crystal & case & method & remark & result \\
\hline
Ru(CH2CHCHCH2)(CO)3* + O* → Ru(CH2CHCHCH2)(CO)2* + CO2* on Ru(0001) (10.1 O/nm² precoverage) & A = 1.59 nm² & harmonic transition-state theory on rev-vdW-DF2 & this method missed its lab check on clean surfaces' barriers; a ligand is bound by another atom than usual; the barrier may be too high, as the path starts above the reactants' lowest state; the barrier may be too low, as DFT didn't follow the whole path; a lower path may have been missed; may be too fast, as any rise to the separated fragments isn't counted & log10 of the forward rate constant in site⁻¹ s⁻¹ at 200 °C and unit coverages -5.8; log10 of the forward rate constant in site⁻¹ s⁻¹ at 300 °C and unit coverages -2.0; log10 of the forward rate constant in site⁻¹ s⁻¹ at 400 °C and unit coverages 0.6 \\
CCHCHCHCO(ads) → CHCHCHC(ads) + CO(ads) on Ir(100) & - & harmonic transition-state theory on RPBE//rev-vdW-DF2 & - & log10 of the forward rate coefficient in s⁻¹ at 200 °C 11.0; log10 of the forward rate coefficient in s⁻¹ at 300 °C 11.3; log10 of the forward rate coefficient in s⁻¹ at 400 °C 11.6; 300 °C reverse rate constant per site at unit coverages, log10(k/s⁻¹) 0.3 \\
reaction Rh(hfac)(CO)2* → Rh(CF3C(O)CC(CF3)O)(CO)2* + H* on Rh(111) precovered with 2.5 CH3 per nm² & 1.57 nm² cell, hfac: hexafluoroacetylacetonate & harmonic transition-state theory on rev-vdW-DF2 & this method missed its lab check on clean surfaces' barriers; the search may have missed a lower arrangement of the layer; may be too fast, as any rise to the separated fragments isn't counted & log10 of the forward rate coefficient in s⁻¹ at 200 °C -0.7; log10 of the forward rate coefficient in s⁻¹ at 300 °C 1.8; log10 of the forward rate coefficient in s⁻¹ at 400 °C 3.6; log10 of the unblocked reaction probability per gas-surface encounter at 300 °C (no blocking by the layer) 0.0 \\